First-principles data

BCo2Ni (100) (I-4, no. 82) (film thickness 8.4 Å) was studied in HISS (remark: doubtful: it includes the strain energy of another functional's geometry), where its surface energy equals 1.91 J/m^2.

La2PdRh2 (101) (P4/mbm, no. 127) (film thickness 5.1 Å) was studied in optB88-vdW (remark: doubtful: it includes the strain energy of another functional's geometry), where its surface energy equals 1.25 J/m^2.

Within PET-OMat-S (machine-learned potential), ordered PbS0.4Se0.6 (010) (Immm, no. 71) (film thickness 12.1 Å) is found to have a surface energy of 0.12 J/m^2.

B2Fe2Gd (100) (I4/mmm, no. 139) (film thickness 7.2 Å) was studied in PBEsol, where its surface energy equals 2.60 J/m^2.

Within r2SCAN, the (100) surface of MgNb2Ir2 (P4/mbm) (11.5 Å film) is found to have a surface energy of 2.64 J/m^2.

Co3Ni3Pd (100) (I4mm, no. 107) (film thickness 5.0 Å) was studied in MACE-MPA-0 (machine-learned potential), where its surface energy equals 2.09 J/m^2.

The (110) surface of TaPd2Zn (P4/mmm) (4.0 Å film) was studied in PET-OMat-S (machine-learned potential), where its surface energy equals 1.79 J/m^2.

Within r2SCAN+SOC, InLaZn2 (001) (Pmma, no. 51) (film thickness 7.7 Å) is found to have a surface energy of 0.64 J/m^2.

Cl4Cs2O2Ru (101) (I4/mmm, no. 139) (film thickness 11.6 Å) was studied in HISS+SOC (remark: doubtful: it includes the strain energy of another functional's geometry), where its surface energy equals 0.06 J/m^2.

Within LDA, Ag4Sn (101) (I4/m, no. 87) (film thickness 3.5 Å) (remark: doubtful: it includes the strain energy of another functional's geometry) is found to have a surface energy of 1.17 J/m^2.

Br6Tl2W (101) (I4/m, no. 87) (film thickness 11.7 Å) was studied in PET-OMAD-S (machine-learned potential), where its surface energy equals 0.07 J/m^2.

As3Y2Zr (110) (I4/mmm, no. 139) (film thickness 11.3 Å) was studied in PET-OMat-S (machine-learned potential), where its surface energy equals 0.56 J/m^2.

Bi2Ga2Sn (101) (I4/mmm, no. 139) (film thickness 3.7 Å) was studied in r2SCAN, where its surface energy equals 0.45 J/m^2.

Within rev-vdW-DF2, the (100) surface of SrPtGa3 (Cmcm) (9.4 Å film) (remark: doubtful: it includes the strain energy of another functional's geometry) is found to have a surface energy of 1.25 J/m^2.

NSc2 (11-20) (R-3m, no. 166) (film thickness 8.0 Å) was studied in HSE06 (remark: doubtful: it includes the strain energy of another functional's geometry), where its surface energy equals 1.73 J/m^2.

Within PBEsol, ClMnO3Sr2 (100) (P4/nmm, no. 129) (film thickness 7.7 Å) is found to have a surface energy of 0.78 J/m^2.

Within PBEsol, the (010) surface of FeSb2 (Pnnm) (9.7 Å film) is found to have a surface energy of 1.21 J/m^2.

Within PBEsol, Cl6IrMgRb (11-20) (P312, no. 149) (film thickness 12.5 Å) is found to have a surface energy of 0.41 J/m^2.

Within PBEsol, the (100) surface of Na5BrI4 (I4/mmm) (9.0 Å film) is found to have a surface energy of 0.22 J/m^2.

The (110) surface of IrIn2 (Fm-3m) (6.7 Å film) was studied in PET-OMat-S (machine-learned potential), where its surface energy equals 0.93 J/m^2.

CdInSSb (11-20) (R3m, no. 160) (film thickness 11.0 Å) was studied in LDA (remark: doubtful: it includes the strain energy of another functional's geometry), where its surface energy equals 0.37 J/m^2.

Within PBEsol, In4PdSr (100) (P21/m, no. 11) (film thickness 13.2 Å) is found to have a surface energy of 0.85 J/m^2.

Within r2SCAN, OY (10-10) (R-3m, no. 166) (film thickness 10.3 Å) is found to have a surface energy of 1.05 J/m^2.

Within MACE-MPA-0 (machine-learned potential), FeSiU (010) (Pnma, no. 62) (film thickness 5.8 Å) is found to have a surface energy of 1.78 J/m^2.